Calculated properties

| formula | symmetry | case | theory | remark | result |
|---|---|---|---|---|---|
| Pt$_2$Al$_3$ | P$\bar{3}$m1 | free-standing (0001) nanofilm (thickness 3.11 nm), 30 atomic layers thick, Al surface and Pt subsurface layers 0.97 Å apart on each side before relaxation, [11$\bar{2}$0] transport at 300 K, resolved by projection onto atom-centered spheres | DFT (r2SCAN) | - | fraction of the ballistic conductance carried by layer 13 from the top (Al) 1.1 %; fraction of the ballistic conductance carried by layer 14 from the top (Pt) 7.0 %; fraction of the ballistic conductance carried by layer 15 from the top (Al) 1.0 % |
| reaction Ni(acac)2(g) → Ni(s) + 3 C2H4(g) + 4 CO(g) + H2(g) | - | acac: acetylacetonate | rev-vdW-DF2 | this method missed its lab check, putting depositions too far uphill | ΔE$_{rxn}$ (electronic) 6.92 eV; ΔG at 200 °C with each gas at 1 bar 0.99 eV; ΔG at 300 °C with each gas at 1 bar -0.09 eV; ΔG at 400 °C with each gas at 1 bar -1.16 eV |
| cubic boron arsenide | F$\bar{4}$3m | Ti at the B position (TiB), net spin moment: 0 μB for charge +1, 1 μB for charge 0, metastable defect configuration for charge +1 | DFT (r2SCAN) | - | offset ΔQ of the potential energy curve minima for charge states +1 and 0 0.57 amu^½ Å; max. atomic displacement, +1/0 0.02 Å |
| Mo$_2$C (dimolybdenum carbide) | Pbcn | Re dissolved, rich limits from the elemental reference phases or the onset of spontaneous vacancy formation, neglecting secondary compound phases | RPBE on r2SCAN geometries | the same calculation in r2SCAN missed its lab check | equilibrium activation energy Q for diffusion via Mo vacancies in the Mo-rich limit, measured from its lowest-energy site 4.96 eV; Q (V_Mo mechanism, equilibrium, C-rich, from the most stable site) 4.68 eV |